{"formula": "hexagonal delafossite CuScO2", "xc": "DFT (r2SCAN)", "elastic compliance sum S11 + S12 at 0 K [1/TPa]": 4.23, "s13(0 K) [1/TPa]": -1.13, "s33(0 K) [1/TPa]": 3.19}
{"formula": "ordered Mg0.5Zn0.5O", "sg": "Pmc21, #26", "xc": "DFT (r2SCAN)", "s11(0 K) [1/TPa]": 7.74, "s22(0 K) [1/TPa]": 8.10, "s33(0 K) [1/TPa]": 8.33, "s12(0 K) [1/TPa]": -3.04, "s13(0 K) [1/TPa]": -2.56, "s23(0 K) [1/TPa]": -2.71}
{"formula": "HfCuSiAs", "sg": "P4/nmm, #129", "xc": "DFT (r2SCAN)", "elastic compliance sum S11 + S12 at 0 K [1/TPa]": 3.90, "s13(0 K) [1/TPa]": -1.88, "s33(0 K) [1/TPa]": 7.29}
{"formula": "tetragonal ZrO2", "xc": "DFT (r2SCAN)", "elastic compliance sum S11 + S12 at 0 K [1/TPa]": 1.77, "s13(0 K) [1/TPa]": -0.37, "s33(0 K) [1/TPa]": 3.63}
{"formula": "γ-MoC", "sg": "P-6m2, #187", "xc": "DFT (r2SCAN)", "elastic compliance sum S11 + S12 at 0 K [1/TPa]": 1.27, "s13(0 K) [1/TPa]": -0.23, "s33(0 K) [1/TPa]": 1.23}
{"formula": "ordered ZnSe0.5S0.5", "sg": "P3m1, #156", "xc": "DFT (r2SCAN)", "elastic compliance sum S11 + S12 at 0 K [1/TPa]": 6.96, "s13(0 K) [1/TPa]": -2.00, "s33(0 K) [1/TPa]": 8.46}
{"formula": "Mg3ZnO4", "sg": "P4/mmm", "xc": "DFT (r2SCAN)", "elastic compliance sum S11 + S12 at 0 K [1/TPa]": 3.30, "s13(0 K) [1/TPa]": -1.29, "s33(0 K) [1/TPa]": 4.55}
{"formula": "intermetallic Y2MgCu2", "sg": "P4/mbm, #127", "xc": "DFT (r2SCAN)", "elastic compliance sum S11 + S12 at 0 K [1/TPa]": 13.5, "s13(0 K) [1/TPa]": -8.78, "s33(0 K) [1/TPa]": 23.7}
{"formula": "FeAs2", "sg": "Pnnm", "xc": "DFT (r2SCAN)", "s11(0 K) [1/TPa]": 3.47, "s22(0 K) [1/TPa]": 2.88, "s33(0 K) [1/TPa]": 4.38, "s12(0 K) [1/TPa]": -0.53, "s13(0 K) [1/TPa]": -1.25, "s23(0 K) [1/TPa]": -0.16}
{"formula": "Ti2CN", "sg": "P4/mmm", "xc": "DFT (r2SCAN)", "elastic compliance sum S11 + S12 at 0 K [1/TPa]": 1.59, "s13(0 K) [1/TPa]": -0.37, "s33(0 K) [1/TPa]": 1.95}
{"formula": "tantalum silicide (Ta2Si)", "sg": "I4/mcm, #140", "xc": "DFT (r2SCAN)", "elastic compliance sum S11 + S12 at 0 K [1/TPa]": 2.47, "s13(0 K) [1/TPa]": -1.05, "s33(0 K) [1/TPa]": 3.65}
{"formula": "α-GaF3", "xc": "DFT (r2SCAN)", "elastic compliance sum S11 + S12 at 0 K [1/TPa]": 20.1, "s13(0 K) [1/TPa]": -5.08, "s33(0 K) [1/TPa]": 9.50}